[r2SCAN] a-InGaZnO (In:Ga:Zn = 1:1:2) with one O atom replaced by N, at an O site originally bonded to Zn at 1.94 Å, Zn at 2.00 Å, In at 2.12 Å, Ga at 2.14 Å (remark: a learned potential made the glass; not checked against measurements, and a related check on crystals missed; a single hole may be bound too weakly; one site in one model): effective correlation energy U = 0.44 eV
[transition-state theory on r2SCAN+rVV10] methylated amorphous SiO2 as a model for SiOCH, with 2.8 Si–CH3 nm⁻² and 1.4 OH nm⁻², reaction O-H* + SiH2(NEt2)2 → O-SiH2(NEt2)* + HNEt2 (SiH2(NEt2)2 = bis(diethylamino)silane) at a full inhibitor layer of (dimethylamino)trimethylsilane (bound by SiMe3(NMe2) + H* → SiC3H9* + C2H7N; 0.7 per nm²), 1.45 nm² cell, gas at 10 Pa (remark: not checked against measurements; a higher saddle may lie on the way; an unconfirmed saddle; one patch of a glass that a learned potential made; the slab may have a lower form; with estimated vibrations): Arrhenius activation energy of the reaction from the adsorbed state (250 °C) = 1.10 eV, log10 of the prefactor of the reaction from the adsorbed state in s⁻¹ (250 °C) = 11.4, log10 of the rate constant of the reaction from the adsorbed state in s⁻¹ (250 °C) = 0.8, log10 of the reaction probability per collision (250 °C) = -11.8
[r2SCAN] F_O defect in a-In-Zn-O (In/Zn = 1/1), at an O site originally bonded to Zn at 1.93 Å, In at 2.11 Å, In at 2.13 Å, In at 2.62 Å, Fermi level at the conduction band minimum, against ½F2 and ½O2 (remark: a learned potential made the glass; not checked against measurements; one site in one model): formation energy (charge +1) = -1.31 eV
[r2SCAN] hexagonal S2SnTa (#194), r2SCAN structure: ballistic conductance per area (across the (0001) plane) = 0.111 ×10¹⁵ S/m², ballistic conductance per area (across the (10-10) plane) = 0.359 ×10¹⁵ S/m², ballistic conductance per area (across the (11-20) plane) = 0.342 ×10¹⁵ S/m², ballistic conductance per area (across the (10-11) plane) = 0.359 ×10¹⁵ S/m²
[rev-vdW-DF2] interstitial hydrogen beneath the stepped Mo(321) surface, the most weakly bound atom of an adsorbed layer of 10.8 H atoms/nm² (6 per cell), with the others left on the surface, most stable site up to 2.15 Å deep: largest displacement of a host atom (in the cell, from all its H atoms together) = 0.28 Å, strain energy of the host lattice (in the cell, from all its H atoms together) = 0.61 eV
[HSE06] interstitial H inside the layer in free-standing monolayer 1T-ZrS2 (remark: the same atoms are lower as another defect; a carrier spreads over the cell; such sites, shapes and spins missed their lab check): net spin moment (charge 0) = 1 μB, distance from the H atom to its nearest neighbour, S (charge 0) = 1.38 Å, Bader charge of the H atom (charge 0) = -0.13 e
[r2SCAN+rVV10] single Au atom on freestanding 1H-WSe2 monolayer with two adjacent Se vacancies in the top Se layer (remark: not checked against measurements): barrier to pass through the sheet from where it lands (from above) = 4.58 eV, barrier to pass through the sheet from where it lands (from below) = 2.21 eV
[TASK on r2SCAN geometries] Si3Ge (P-4m2) with Bi on 12.5% of the Ge sites (1.5×10²¹ cm⁻³), ordered alloy, periodic array of neutral dopants, at the undoped r2SCAN lattice, no spin-orbit coupling (remark: not checked against measurements; the sampled k-points may miss some valleys): Fermi level above the conduction band edge (undoped host with as many electrons in jellium) = 0.622 eV
[r2SCAN] Σ9 (7 7 10)/(-1 -1 14)[1-10] asymmetric tilt grain boundary in bcc W (remark: this method missed its lab check): grain boundary energy = 2.905 J/m², excess volume per area = 0.35 Å
[r2SCAN with semicore states] amorphous In-Ga-Zn oxide (In:Ga:Zn = 10:1:1), O atom (bonded to 3 In at 2.05 to 2.09 Å), defect-free, quenched sample 2 (remark: such values missed their lab check; a learned potential made the glass): quadrupole coupling C_Q of ¹⁷O = 4.98 MHz
[rev-vdW-DF2//r2SCAN+rVV10] OH-terminated a-WO3 (4.1 OH/nm²) as a model for tungsten native oxide, reaction O-H* + Ru(EtCp)(NC4H4) → O-Ru(NC4H4)* + EtCpH (Ru(EtCp)(NC4H4) = (ethylcyclopentadienyl)(pyrrolyl)ruthenium), 1.46 nm² cell (remark: r2SCAN+rVV10 missed its lab check on barriers; a lower path may exist; one patch of a glass that a learned potential made): activation barrier (from the adsorbed state) = 1.49 eV, transition-state energy (relative to the separated reactants) = 0.16 eV
[DLPNO-CCSD(T)/CBS//B3LYP-D4 plus ωB97M-V/SMD solvation with no outer waters] equilibrium in water between reactants [Ge(OH)5]⁻ + C4H6O6 and products [Ge(C4H4O6)(OH)3(H2O)]⁻ + H2O, ligand, in any protonation state: L-tartrate (remark: not checked against measurements, and ωB97M-V/SMD's mean absolute error on binding constants is 8.1 log units): log10 of the equilibrium constant at 25 °C = 8.2
[r2SCAN] orthorhombic SiTi (#62), V_Si–H complex, H next to 3 Ti: shortest H-Ti distance = 1.86 Å, distance of H from the nearest ideal Si site (a vacated one) = 1.08 Å
[RPBE + defect scattering theory] NiAl (Pm-3m), Si on Al's site (remark: not checked against measurements): residual resistivity in the dilute limit = 0.758 μΩ cm per at.%
[ωB97X-D3(BJ)] gaseous SiF3(NEt2)⁻, doublet, anion of: (diethylamino)trifluorosilane (remark: the ion is at best metastable): highest Hirshfeld spin population on one F atom = 0.10, Hirshfeld spin population on the diethylamido ligand = 0.07
[rev-vdW-DF2] gaseous Co(C15H21Si) (C15H21Si has SMILES CC1=C(C)C(C[Si](C)(C)c2ccc[cH-]2)=C1C), from the crystal with space group P-1, 4 formula units per primitive cell: dipole moment = 1.33 D, mean Co-C bond length = 2.011 Å
[HSE06] substitutional Fe on the Ga site plus added H near the a-SiO2/a-InGaZnO4 heterointerface (interface model 2), 4.1 Å into the amorphous InGaZnO4 from interface 1 (remark: one site in one model; an unsure charge correction; not checked against measurements): binding energy (positive if bound) relative to interstitial H 5.0 Å into the amorphous InGaZnO4 (Fermi level at the VBM of amorphous InGaZnO4) = 0.50 eV
[r2SCAN] 4H-CSi (#186), Cu at an interstitial site, 4H polytype, charge +1: on-site force constant of Cu (softest direction) = 14.8 eV/Å², on-site force constant of Cu (intermediate direction) = 15.0 eV/Å², on-site force constant of Cu (stiffest direction) = 15.0 eV/Å²
[ωB97M-V//ωB97X-D3(BJ)] gaseous Pd(O2CH), name: (formato)palladium: change in the cation's energy on relaxing from the neutral's geometry = -0.44 eV
[r2SCAN] V_O defect in the interface region of a-HfO2 on a-In3GaZn2O8, 0.5 Å into the amorphous In3GaZn2O8 from interface 1, at a site bonded to 1 Ga + 1 Hf + 1 Zn (remark: one site in one model; a metastable level in HSE06; the glass itself may hold the carrier; the same calculation in HSE06 missed its lab check): transition level above valence band of amorphous In3GaZn2O8 (+1/0) = 0.31 eV
[PBEsol on HSE06 geometries] Si3N4 on polar Al0.25Ga0.75N surfaces, N vacancy (charge -1; 2.3 Å into the amorphous Si3N4 from the interface at the N face (000-1) of Al0.25Ga0.75N; nearest its centre are H at 1.2 Å, N at 1.8 Å and Si at 2.0 Å) in a stack (remark: atoms' shifts narrowly missed their lab check; one small model of the interface; includes a wider rearrangement of the stack; a bond of the stack has broken): initial-state N 1s binding-energy shift caused by the defect (one atom 2.6 Å from the defect's centre, the higher in value of 2 sorts there) = 0.01 eV, initial-state N 1s binding-energy shift caused by the defect (one atom 2.7 Å from the defect's centre, the lower in value of 2 sorts there) = -1.00 eV, initial-state N 1s binding-energy shift caused by the defect (one atom 2.7 Å from the defect's centre, the higher in value of 2 sorts there) = 0.24 eV, initial-state N 1s binding-energy shift caused by the defect (one atom 2.9 Å from the defect's centre) = -1.73 eV, initial-state Si 2p binding-energy shift caused by the defect (one atom 3.6 Å from the defect's centre) = -0.70 eV, initial-state N 1s binding-energy shift caused by the defect (one atom 3.6 Å from the defect's centre, the lower in value of 2 sorts there) = -0.59 eV
[harmonic transition-state theory on r2SCAN+rVV10//rev-vdW-DF2] *AlH(CH3)2I + *TaI4 → *Ta(CH3)I4 + *AlH(CH3)I on Al-terminated Al3Ta(110) (remark: the same calculation in rev-vdW-DF2 missed its lab check on barriers; a lower path, on which other bonds change too, may exist; no saddle, as the path falls straight to the products): log10 of the forward rate constant in s⁻¹ (200 °C, per site at unit coverages) = -5.0, log10 of the forward rate constant in s⁻¹ (300 °C, per site at unit coverages) = -2.3, log10 of the forward rate constant in s⁻¹ (400 °C, per site at unit coverages) = -0.3, log10 of the backward rate constant in s⁻¹ (300 °C, per site at unit coverages) = 2.0
[ωB97X-D3(BJ)] gas-phase insertion pathway from ZrF4 + SiCl2 to Zr(SiCl2F)F3: Zr-F distance (reacting bond in the first reactant) = 1.90 Å, Zr-F Mayer bond order (reacting bond in the first reactant) = 0.92, Hirshfeld charge on the Zr in the first reactant = 1.06 e
[HSE06 ΔSCF] SiO2 layer on the (001) surface of silicon, O atom (bonded to 2 Si at 1.63 Å with an angle of 127°; 2.7 Å from the defect's centre; 2.9 Å into the amorphous SiO2 from the interface) at a Si dangling bond (backed by three Si, a model of the Pb1 centre) with added OH (charge 0; 0.5 Å into the amorphous SiO2 from the interface) in a stack (remark: atoms' shifts narrowly missed their lab check; one small model of the interface): core-level O 1s binding-energy shift (relative to the same atom without the defect) = 0.29 eV
[r2SCAN+rVV10] nitrogen-deficient layered hexagonal GaN (no buckling allowed) with Ca at a cation fraction of 12.5% compensated by vacancies at 4.17% of the nitrogen positions, stress-free, one quasi-random Ga42Ca6N46 cell (remark: not checked against measurements): lattice constant a = 3.381 Å, lattice constant c = 4.676 Å
[r2SCAN+rVV10//rev-vdW-DF2] reaction cyclo[CH(SiCl)CHCHCHCH]* → cyclo[CH(Si)CHCHCHCH]* + Cl* on Si-terminated ZrSi2(021) (axes c < a < b) (remark: not checked against measurements): reaction energy (each species adsorbed separately) = -0.78 eV
[r2SCAN ΔSCF on r2SCAN+rVV10 geometries] bare RuAl(110), surface Ru atom (bonded to 6 Al and 4 Ru, and to N of the adsorbate; 0.2 Å above the adsorbate-free surface's top heavy atom; one of 2 alike) beside intact adsorbed SiH(NMe2)3, coverage 1.00 per nm² (remark: its lab check passed, but had no case like this; its calibration, in a metal, may not carry over; at best metastable, as a reacted form is lower): core-level Ru 3d5/2 binding energy (from the Fermi level, calibrated to one measured line) = 278.83 eV
[HSE06 on r2SCAN+rVV10 geometries] a 5-layer stack of BN in Ab Bc Ca Bc Ca stacking, sites lettered from the bottom, anions in capitals (remark: not checked against measurements): valence band maximum relative to the vacuum above (at K) = -6.396 eV, share of the valence band maximum on layer 1 from the bottom = 100 %, share of the valence band maximum on layer 2 from the bottom = 0.00 %, share of the valence band maximum on layer 3 from the bottom = 0.00 %, share of the valence band maximum on layer 4 from the bottom = 0.00 %, share of the valence band maximum on layer 5 from the bottom = 0.00 %
[transition-state theory on r2SCAN+rVV10] amorphous Al2O3 with 7.2 OH per nm², tetrakis(dimethylamido)hafnium adsorbed on a full inhibitor layer of acetylacetone (enol) (bound by Hacac + OH* → C5H7O2* + H2O; 3.6 per nm²), less one molecule per cell,, 1.11 nm² cell, gas at 10 Pa (remark: not checked against measurements; one patch of a glass that a learned potential made; the slab has a lower form; with estimated vibrations): log10 of the equilibrium fractional coverage by the intact molecule, ignoring reactions (250 °C) = -8.4
[PBE0-D3(BJ)/SMD//B3LYP-D4 with 12 explicit outer waters] reaction [RuF(OH)(H2O)4]²⁺ ⇌ [RuF(OH)2(H2O)3]⁺ + H⁺ in aqueous solution (remark: the same calculation in ωB97M-V/SMD missed its lab check; the method's mean absolute error on like measurements is 2.2 log units): pKa at 25 °C = -2.2
[optB88-vdW//rev-vdW-DF2] Si3H8* → SiH3SiH2SiH2* + H* step on the Ni-terminated δ-Ni2Si(100) slab (axes b < a < c) (remark: not checked against measurements; an adsorbate has partly split): reaction energy (each species adsorbed separately) = -0.48 eV
[LAK + Landauer transport] Mo at the symmetric tilt GB in hcp Ru with boundary plane (11-23) and tilt axis [1-100], substituting for Ru, 1.21 solute atoms per nm² (remark: the same calculation in r2SCAN missed its lab check on pure metals' clean boundaries; may not be converged): specific resistance added to the clean boundary's = -0.006 fΩ m², specific resistance = 0.651 fΩ m², mean electron reflection probability = 53.2 %, Landauer conductance per area = 0.8178 ×10¹⁵ S/m²